First-principles data

Compound & Symmetry & Case & Method & Remark & ΔE$_{f}$ [eV] \\
\hline
ZrPt$_{6}$Zn$_{5}$ & #12 & neutral vacancy on the Zn sublattice (site 2 of 3), vs. pure elements, 36 atoms/cell & PET-MAD-S 1.6 (machine-learned potential) & - & 1.3 \\
Mg$_{4}$Au$_{5}$Al & #123 & neutral vacancy on the Au sublattice (site 1 of 3), vs. pure elements, 40 atoms/cell & PBEsol & - & 1.2 \\
BaMg$_{2}$InGa & #107 & neutral Ba antisite on the Mg site, vs. pure elements, 25 atoms/cell & SevenNet-0 (machine-learned potential) & - & 0.5 \\
MgHgSe$_{2}$ & #11 & neutral Hg self-interstitial, vs. pure elements, 32 atoms/cell & HSE06 & doubtful: it includes the strain energy of another functional's geometry & 2.2 \\
Fe$_{3}$Ir & #166 & neutral vacancy on the Fe sublattice, supercell of 32 atoms, under iron-rich conditions & MACE-MPA-0 (machine-learned potential) & - & 1.8 \\
Cs2NaTiF6 & Fm-3m & neutral Ti interstitial, 30-atom cell, from the pure elements & SevenNet-0 (machine-learned potential) & - & 4.1 \\
FeMnAl$_{2}$ & #123 & neutral Fe antisite on the Mn site, vs. pure elements, 32 atoms/cell & r²SCAN+rVV10 & doubtful: it relaxed to a cell whose proportions differ from the given one's by over 8% & -0.3 \\
Zr$_{3}$MnAl$_{3}$Si$_{2}$ & #189 & neutral Zr antisite on the Si site, vs. pure elements, 27 atoms/cell & PBEsol & - & 4.2 \\